Calculated properties

acetylacetone (enol) adsorbed on α-cristobalite SiO2(101) with 4.9 Si-CH3 per nm², coverage 0.61 per nm², intact by RPA@PBEsol//r²SCAN+rVV10 (remark: not checked against measurements; at best metastable, as a reacted form is lower in r2SCAN+rVV10) -> adsorption energy (negative if bound) -0.30 eV
Mo(111) with adsorbed BH2OC(CH3)(CHC(CH3)(O)) by r²SCAN+rVV10//rev-vdW-DF2 (remark: the same calculation in rev-vdW-DF2 missed its lab check) -> adsorption energy (negative if bound) -3.48 eV, formation energy (against BH3(g), H2O(g), CH4(g) and H2(g)) 0.77 eV
atomic S adsorbed on Si0.5Ge0.5(100)-(2×1), with one H on each dimer atom, adsorbate density 0.82 nm^-2 by RPBE-D3//r²SCAN+rVV10 (remark: not checked against measurements; one random arrangement of the alloy; a bond of the surface opens) -> adsorption energy (negative if bound) -4.15 eV
HBr adsorbed on bare monoclinic HfO2(-111), coverage 0.76 per nm², intact by ωB97M-V//r²SCAN+rVV10 (remark: not checked against measurements; at best metastable, as a reacted form is lower in r2SCAN+rVV10) -> adsorption energy (negative if bound) -0.51 eV
SiF4/Si(100)-p(2×2), clean surface with buckled dimers, molecular adsorption, coverage 0.85 nm⁻² by r²SCAN+rVV10 (remark: this method missed its lab check; at best metastable, as a reacted form is lower in r2SCAN+rVV10) -> adsorption energy (negative if bound) -0.32 eV
hexafluorobutadiene adsorbed on hydroxylated hexagonal La2O3(0001), with 10.0 OH per nm², molecular adsorption, coverage 0.83 nm⁻² by HSE06-D3//r²SCAN+rVV10 (remark: not checked against measurements; one of several forms of this termination; the surface is metastable, as it has a lower form; a bond of the surface opens) -> adsorption energy (negative if bound) -1.66 eV
SiH3I/TiSi(210) adsorption system (Si-terminated surface, crystal axes chosen so that b < c < a) by RPBE//rev-vdW-DF2 (remark: the same calculation in rev-vdW-DF2 missed its lab check) -> adsorption energy (negative if bound) -0.76 eV, formation energy (against SiH4(g), HI(g) and H2(g)) -1.37 eV
NH2/a-Al2O3 with 7.2 surface OH groups per nm², molecular adsorption, coverage 0.90 nm⁻² by HSE06-D3//r²SCAN+rVV10 (remark: not checked against measurements; one small patch, and a learned potential made the glass; the surface is metastable, as it has a lower form) -> adsorption energy (negative if bound) -0.97 eV
N2H4 adsorbed on a free-standing hexagonal BN monolayer, molecular adsorption, coverage 0.74 nm⁻² by ωB97M-V//r²SCAN+rVV10 (remark: not checked against measurements) -> adsorption energy (negative if bound) -0.25 eV
HfCl4/a-Ta2O5 with 4.7 surface OH groups per nm², molecular adsorption, coverage 0.79 nm⁻² by RPBE-D3//r²SCAN+rVV10 (remark: not checked against measurements; distant slab atoms move, so it may depend on the cell's size; one small patch, and a learned potential made the glass; the surface is metastable, as it has a lower form) -> adsorption energy (negative if bound) -1.64 eV
CH4 adsorbed on Rh(111) precovered with 6.0 CH3 per nm², 1.01 nm² cell by r²SCAN+rVV10//rev-vdW-DF2 (remark: the same calculation in rev-vdW-DF2 missed its lab check on clean surfaces; the search may have missed a lower arrangement of the layer; the slab's lower magnetic state isn't used) -> adsorption energy (negative if bound) -0.21 eV, change in adsorption energy from the clean surface (positive if weaker) 0.00 eV
Al(CH2CHCH2)(N(CH3)2)2 adsorbed on Al/Co-terminated CoAl(110) by r²SCAN+rVV10//rev-vdW-DF2 (remark: the same calculation in rev-vdW-DF2 missed its lab check; the program warned about an electronic state; the slab's lower magnetic state isn't used) -> adsorption energy (negative if bound) -3.63 eV, formation energy (against Al(s), CH4(g), NH3(g) and H2(g)) 3.94 eV